DFT results

Formula, Case, Method, Remark, "Solute binding energy at the most stable site relative to a substitutional site in bulk W, negative if bound [eV]"
Ru at the bcc W Σ5 (310)[001] symmetric tilt GB, one segregated atom for every 0.79 nm² of boundary, DFT-PBEsol, the same calculation in r2SCAN missed its lab check, -0.99